Calculated properties

Calculations on Pd$_{14}$MnW in #123 with r2SCAN yield a PDOS(E$_{F}$) of tungsten 5d orbitals per eV per atom of W of 1.00, a PDOS(E$_{F}$) of manganese 3d orbitals per eV per atom of Mn of 0.18 and a PDOS(E$_{F}$) of palladium 4d orbitals per eV per atom of Pd of 0.75. With r2SCAN, we obtain for CdAg$_{3}$F$_{7}$ in #8 a formation energy per atom of -1.57 eV per atom. Calculations on Ag$_{3}$Pd$_{4}$Sb in #139 with r2SCAN yield a n(Pd 4d) per atom summed over filled states of 9.5, a centre of gravity of the occupied Pd 4d states with respect to the Fermi energy of -2.73 eV, a n(Ag 4d) per atom summed over filled states of 9.8, a centre of gravity of the occupied Ag 4d states with respect to the Fermi energy of -4.53 eV, a n(Sb 5s) per atom summed over filled states of 1.6 and a centre of gravity of the occupied Sb 5s states with respect to the Fermi energy of -10.26 eV. Calculations on Ni2Rh4GaAl in P4/mmm with r2SCAN yield a formation energy per atom of -0.49 eV per atom. With r2SCAN, we obtain for PaCs$_{2}$O$_{4}$ in #139 an electric field gradient (EFG) V$_{zz}$ at cesium nuclei of 0.97 ×10²¹ V/m², an EFG asymmetry parameter η at the Cs site of 0.00, a magnitude of e²qQ/h at the Cs site of 0.080 MHz and a highest zero-field quadrupole resonance frequency of the Cs nuclei of 0.017 MHz. Calculations on C18H20N2NiO4 in P-1 with r²SCAN+rVV10 yield an energy above the hull (EAH) of 212 meV/atom, an E$_{coh}$ per atom of 4.88 eV per atom and a density of 1.66 g/cm3. With r2SCAN, we obtain for SnPd$_{4}$Y in #55 a n(Y 4d) per atom summed over filled states of 1.8, a centre of gravity of the occupied Y 4d states with respect to the Fermi energy of -2.86 eV, a n(Pd 4d) per atom summed over filled states of 9.4, a centre of gravity of the occupied Pd 4d states with respect to the Fermi energy of -3.09 eV, a n(Sn 5s) per atom summed over filled states of 1.3 and a centre of gravity of the occupied Sn 5s states with respect to the Fermi energy of -8.41 eV. With r²SCAN+rVV10, we obtain for Y$_{2}$SrTe$_{4}$ in #63 an electron band mass of 0.47 m₀. Calculations on Ti2Ta4Nb5 in P-1 with r2SCAN yield a density of electronic states at ε$_{F}$ of 1.36 per eV per atom. With r²SCAN+rVV10, we obtain for Rb$_{3}$SbH$_{2}$ in #2 a n(Rb 4p) per atom summed over filled states of 6.0, a mean energy of the filled rubidium 4p states measured from the valence band edge of -12.03 eV, a n(Sb 5s) per atom summed over filled states of 1.7, a mean energy of the filled antimony 5s states measured from the valence band edge of -7.83 eV, a n(Sb 5p) per atom summed over filled states of 4.3 and a mean energy of the filled antimony 5p states measured from the valence band edge of -0.78 eV. Calculations on InY$_{6}$P$_{2}$Se$_{3}$ in #12 with r2SCAN yield a mean Bader atomic volume of yttrium of 16.1 Å³, a mean Bader atomic volume of indium of 37.9 Å³, a mean Bader atomic volume of phosphorus of 31.6 Å³ and a mean Bader atomic volume of selenium of 32.8 Å³. With r2SCAN, we obtain for Ru$_{3}$SmBa$_{4}$O$_{12}$ in #8 an electron DOS effective mass of 3.9 m₀, an effective density of states in the conduction band at 300 K of 1.9e+20 cm^-3, an energy of the next same-spin conduction band above the lowest conduction band of 0.03 eV, a hole effective mass of 13 m₀, a hole density-of-states effective mass of 6.6 m₀ and an effective DOS N$_{v}$ (T = 300 K) of 4.2e+20 cm^-3.